Computed values

formula, theory, theoretical smallest direct gap [eV]
ilmenite sodium bismuthate, HSE06@PBE, 2.739